According to r2SCAN with half a core hole, the mean spectrum of 8 random O atoms in amorphous In-Zn oxide (In:Zn = 1:1) (defect-free, quenched sample 7, 1 eV broadening, energy scale calibrated to ZnO's measured peak) (remark: not checked against measurements; a learned potential made the glass) has an O K-edge absorption cross section at the 1st of 2 peaks of 0.88 Mb and an O K-edge XAS peak cross-section (peak 2 of 2) of 0.92 Mb.
At the PBEsol ΔSCF on r2SCAN+rVV10 geometries level, an N atom (in a molecule with no bond to the surface; bonded to 2 C; accepting an H bond from O) of intact adsorbed imidazole on low-cristobalite SiO2 (101) facet carrying trimethylsilyloxy groups at 2.4/nm² and OH at 2.4/nm² (adsorbate coverage of 0.61 per nm²) (remark: not checked against measurements; one of several forms of this termination) shows a core-level N 1s binding-energy shift (relative to N bonded to 2 C in gaseous imidazole) of -0.45 eV.